Simulation summary

At the DD-PBE0 on HSE06 geometries level, a nearest-neighbor Si_Hf–O_i pair in baddeleyite-type hafnium dioxide (charge -1, spin 1/2, about C1 symmetry, nucleus: Hf with 7 O at 2.04 to 2.27 Å, 2.14 Å from the atom with the most spin) (remark: this charge is never the stable one) shows an atomic spin population (Voronoi partitioning) of -0.007 electrons. At the DFT-HSE06 level, a nearest-neighbor F_C–Va_Si pair in 4H-silicon carbide (4H polytype, charge +2, spin 3/2, on the hexagonal site of Si and the quasi-cubic site of C, about Cs symmetry, nucleus: F with 2 Si at 1.89 to 1.90 Å, part of the defect, 3.29 Å from the atom with the most spin) (remark: a state with opposed spins is lower; not HSE06's ground state) shows an atomic spin population (Voronoi partitioning) of 0.022 electrons and a p-projected spin magnetization within the atom's PAW sphere of 0.006 electrons. At the DFT-HSE06 level, a nearest-neighbor Au_Si–B_Si pair in silicon-I (charge 0, spin 1, about C1 symmetry, nucleus: Si with 3 Si at 2.34 to 2.38 Å and 1 Au at 2.48 Å, 4.06 Å from the atom with the most spin) (remark: the ground state is unsure) shows an atomic spin population (Voronoi partitioning) of 0.208 electrons, a net s-electron spin within the atom's projector augmented-wave sphere of 0.013 electrons, a p-projected spin magnetization within the atom's PAW sphere of 0.072 electrons and an atomic d spin population ρd (PAW sphere) of 0.003 electrons. According to r2SCAN on HSE06 geometries, the point defect As_Si in α-quartz silicon dioxide (charge 0, spin 1/2, about C2 symmetry, nucleus: Si with 4 O at 1.61 to 1.63 Å, 3.13 Å from the atom with the most spin, mean of 2 alike) (remark: this charge is never the stable one) has an atomic spin population (Voronoi partitioning) of 0.001 electrons. According to DFT-HSE06, a nearest-neighbor P_Si–P_Si pair in β-silicon nitride (charge -1, spin 1/2, about C1 symmetry, nucleus: P with 4 N at 1.54 to 1.70 Å, part of the defect, 4.57 Å from the atom with the most spin) (remark: this charge is never the stable one) has an atomic spin population (Voronoi partitioning) of 0.000 electrons.